According to rev-vdW-DF2, the band of the Hf-N stretch of N bonded to two C and Hf (mixed with the N-C stretch of CH2 bonded to C and N; the 2nd highest in wavenumber of 3 such; one mode per cell) at the reacting site after the step O-H* + Hf(NEtMe)4 → O-Hf(NEtMe)3* + HNEtMe on amorphous SiO2 with 4.1 OH per nm² (1.5 nm² cell) (remark: not checked against measurements; one small patch, and a learned potential made the glass; the product may have lower forms) has an infrared intensity (per cell, field normal to the surface) of 0.8 km/mol.

According to DFT-r2SCAN, a complex of a vacancy on the La sublattice and Al replacing La in hexagonal lanthana (No. 164) (charge -3, C1 but nearly Cs symmetry, local vibrational mode: the 3rd highest of 4) (remark: its lab check passed, but had no case like this) has an isotope shift of the harmonic wavenumber (¹⁸O in place of ¹⁶O at an O 1.81 Å from the defect's Al) of -11.3 cm-1.

At the r2SCAN with half a core hole level, an O atom (of a hydroxyl; neighbours Ga at 1.89 Å (which has 4 O), Ga at 2.00 Å (5 O); H at 0.967 Å; 0.97 Å from the defect) at interstitial H (charge +1; as a hydroxyl; nearest metals Ga at 2.5 Å, Ga at 2.5 Å, Ga at 2.7 Å, Ga at 2.8 Å and Ga at 3.1 Å) in a-In-Ga-O (cation ratio In:Ga = 1:5) (1 eV broadening applied, energy calibrant: measured ZnO peak) (remark: not checked against measurements; a learned potential made the glass) shows a peak cross-section of the O K-edge absorption (1st of 3 peaks) of 1.13 Mb, a peak cross-section of the O K-edge absorption (2nd of 3 peaks) of 0.95 Mb and a peak cross-section of the O K-edge absorption (3rd of 3 peaks) of 0.81 Mb.

At the r2SCAN+rVV10 on r2SCAN geometries level, cleavage on the (100) plane of CuAl2 (I4/mcm) (C16 structure, a cut that shares one atomic plane's atoms between the two sides, with Al outermost on both sides) (remark: not checked against measurements; this cut was chosen for its relaxed work, and a flat one may break fewer bonds) shows a rigid work of separation (both faces together, unrelaxed) of 3.70 J/m² and a peak traction (in rigid separation, estimated at r2SCAN's peak opening) of 20.0 GPa.

At the HSE06 on r2SCAN geometries level, a Ga atom (bonded to 5 O at 1.88 to 2.04 Å) in amorphous phase of In-Ga-Zn-O with 1:4:1 cation stoichiometry (quenched, defect-free, sample ID 3) (remark: such values missed their lab check; a learned potential made the glass) shows a quadrupole coupling C_Q of ⁷¹Ga of -14.6 MHz.

According to HSE06 ΔSCF on r2SCAN+rVV10 geometries, a Si atom (in Cl5Si2; bonded to 3 Cl and Si) of the adsorbed product of the step O-H* + Si2Cl6 → O-Si(SiCl3)Cl2* + HCl (SiCl3 = trichlorosilyl) on hydroxylated anatase TiO2 (001) facet with 4.7 singly coordinated OH groups per nm² (adsorbed at an areal density of 0.78/nm²) (remark: its lab check passed, but had no case like this; the real surface's full reconstruction is left out; the product may have lower forms) has a core-level Si 2p3/2 binding energy (from the vacuum level of the adsorbate-free surface, calibrated to one measured line) of 108.22 eV.

At the DFT-HSE06 level, a substitutional Ti impurity in cubic diamond (carbon) (charge +1, spin 1/2, about C1 symmetry, nucleus: C with 4 C at 1.52 to 1.55 Å, 3.91 Å from the atom with the most spin) shows an isotropic ¹³C hyperfine coupling a of 5.27 MHz, an axial ¹³C hyperfine coupling b (A∥ = a + 2b) of 2.97 MHz, a net spin on the atom (in its Voronoi cell) of 0.018 electrons, a net s spin on the atom (in its PAW sphere) of 0.001 electrons and a net p spin on the atom (in its PAW sphere) of 0.013 electrons.

At the r2SCAN-D4//ωB97X-D3(BJ) level, an intermediate structure in the gas-phase conversion of Ru(CH2CHCH2)2 and N2H4 into Ru(CH2CHCH2)2(NH2)2 by oxidative addition (singlet, with both the reactant and the product bonds) (remark: not checked against measurements) shows an enthalpy at 298 K relative to the separated reactants of -97.5 kJ/mol.

According to RPBE, Ta on Fe's site at the 1/2⟨111⟩ screw dislocation in Fe (Im-3m) (Burgers vector 1/2⟨111⟩, line along ⟨111⟩, one defect per 7.4 Å of line) has a distance from Ta to its nearest atom (at the core) of 2.52 Å, a Löwdin charge of Ta (at the core) of -0.20 e, a distance of its best site from the core's centre of 5.1 Å and an excess Voronoi volume of its best site in the clean core of 1.8 %.

According to DD-PBE0 on HSE06 geometries, Mg on Si's site next to Ti on Si's site in 4H-SiC (P63mc) (4H polytype, charge -1, spin 1/2, on the quasi-cubic site of Si and the quasi-cubic site of Si, about C1 symmetry, nucleus: C with 3 Si at 1.81 to 1.82 Å and 1 Mg at 2.07 Å, 3.47 Å from the atom with the most spin) has an isotropic ¹³C hyperfine coupling a of 3.21 MHz, an axial ¹³C hyperfine coupling b (A∥ = a + 2b) of 4.15 MHz and a net spin on the atom (in its Voronoi cell) of 0.038 electrons.

At the ωB97M-V/SMD//B3LYP-D4 level, the second intermediate in the aqueous cleavage of the Ge-Si bond of Ge(OH)3-SiH3 (a cluster model of SiGe) by water (helped by NH3) (3 further explicit waters, etchant at 1 mol/L, associative path; at this point: with the bond broken and a new group on the center) shows an intrinsic atomic orbital charge on the central Ge of 1.78 e and an intrinsic atomic orbital charge on the leaving Si of -0.25 e.

At the HSE06 on r2SCAN geometries level, an In atom (bonded to 6 O; 3.68 Å from the defect) at an O vacancy holding two H (charge 0; as two H on metals; the missing O was bonded to 3 In and 1 Ga; nearest metals In at 2.1 Å, Ga at 2.2 Å, In at 2.4 Å, In at 2.4 Å and Ga at 3.7 Å) in amorphous phase of In-Ga-Zn-O with 3:2:1 cation stoichiometry (remark: such values missed their lab check, which had only other elements; a learned potential made the glass) shows a quadrupole coupling C_Q of ¹¹⁵In of -174 MHz.

According to BEEF-vdW on rescaled rev-vdW-DF2 geometries, subsurface Si interstitial in Ru(10-11) (1.5 Si nm⁻², minimum-energy site for 2.15 Å ≤ depth ≤ 4.3 Å) (remark: the same calculation in rev-vdW-DF2 missed its lab check on pure metals; metastable, as a structure with a displaced host atom lies over 1 eV lower) has an absorption energy (Si taken from solid Si, negative if exothermic) of 3.85 eV and an energy relative to Si on the surface of 5.51 eV.

At the PBEsol at r2SCAN's lattice level, a complex of Si replacing Al and Be replacing Al in wurtzite aluminum nitride (No. 186) (charge +1, Cs symmetry, atom: the defect's Be, with 3 N as neighbours) shows a single-atom (Einstein) wavenumber (stiffest axis, with all other atoms held) of 643 cm-1.

At the HSE06 ΔSCF on r2SCAN geometries level, an O atom (neighbours Ga at 1.88 Å (which has 4 O), Ga at 1.98 Å (5 O), In at 2.20 Å (5 O), In at 2.61 Å (5 O); 2.25 Å from the defect) at an O vacancy (charge 0; the missing O was bonded to 3 In and 1 Ga; nearest metals In at 1.7 Å, In at 2.0 Å, In at 2.4 Å, Ga at 2.4 Å and Ga at 3.4 Å) in a-In-Ga-O (cation ratio In:Ga = 1:1) (remark: not checked against measurements; a learned potential made the glass) shows a core-level O 1s binding-energy shift (relative to its element's mean in the defect-free film) of -0.13 eV.

According to RPBE ΔSCF on r2SCAN+rVV10 geometries, a C atom (bonded to 3 H and N; one of 3 alike) of intact adsorbed AlH3(NMe3) on clean Mo(110) (adsorbed at an areal density of 0.89/nm²) (remark: its lab check passed, but had no case like this; at best metastable, as a reacted form is lower; the hole is probably overscreened in this small cell; a charge-transfer final state, so the main line may lie higher) has a core-level C 1s binding energy (from the Fermi level, calibrated to one measured line) of 287.45 eV.